First-principles data

NaLaTe2 (R-3m)
functional: PBEsol
remark: without LO-TO splitting
ω_max(Γ): 154 cm^-1

TiNb2MoN4 (P3m1)
functional: PBEsol
remark: without LO-TO splitting
ω_max(Γ): 614 cm^-1

cubic Zr-Sn compound Zr3Sn (Pm-3m, #221)
functional: HISS
remark: without LO-TO splitting
ω_max(Γ): 179 cm^-1

trigonal tungsten titanium molybdenum sulfide (W2TiMoS8) (P3m1, #156)
functional: rVV10
formation enthalpy: -1.01 eV per atom

cubic Ta-Ag-Cu compound TaAgCu4 (F-43m, #216)
functional: PBEsol
bulk modulus B0: 186 GPa

rhombohedral zirconium(IV) sulfide (R-3m, #166), biaxial ε∥ = -0.5%, (0001) plane
functional: rVV10
lowest Γ-point phonon frequency excluding acoustic modes (imaginary reported as negative): 19.87 cm^-1

cubic cesium sodium cadmium fluoride (Cs2NaCdF6) (Fm-3m, #225), biaxial ε∥ = +3.6%, (001) plane
functional: PBEsol
mean density of states in a window of roughly ±0.2 eV centred on EF: 0.872 states/eV per atom
elastic strain energy: 8.461 meV per atom
half-trace of the in-plane stress tensor (compression negative): 1.976 GPa

tetragonal calcium ruthenium oxide (CaRuO4) (I4_1/a, #88), under biaxial strain of +1% in the (001) plane, other dimensions fixed
functional: PBEsol+SOC
maximum atom-resolved spin moment: 0.970 Bohr magnetons
magnitude of the largest atomic orbital magnetic moment: 0.052 Bohr magnetons

tetragonal La-Ag-In compound LaAgIn5 (P4/mmm, #123)
functional: SCAN
average volume per atom: 25.6 A^3/atom

trigonal Ir-Ni compound Ir2Ni (P-3m1, #164), uniaxially strained by +2% along [11-20], zero transverse strain
functional: PBEsol+DMFT
calculated VBM–CBM gap: 0.00 eV

Rb2NaNbO4 (I-42m)
functional: sX-LDA
calculated VBM–CBM gap: 4.50 eV

Ge3S2Se2Te2 (P3m1)
functional: r²SCAN+rVV10
mass density: 5.518 g/cc
average nearest-neighbor distance: 2.586 Å
unit-cell parameter a: 3.528 Å
c-axis lattice parameter: 19.41 Å
mean bond length between the Ge site and its 6 nearest neighbours: 2.648 Å